First-principles data

When the gas-phase reaction HfCl3(NEtMe) → HfCl3(NHMe) + C2H4 is calculated with transition-state theory on CCSD(T)//PBE0-D3(BJ) (remark: not checked against measurements), the log10 k_uni (s⁻¹) in the high-pressure limit at 200 °C is -23.2, the log10 k_uni (s⁻¹) in the high-pressure limit at 300 °C is -16.8 and the log10 k_uni (s⁻¹) in the high-pressure limit at 400 °C is -12.3.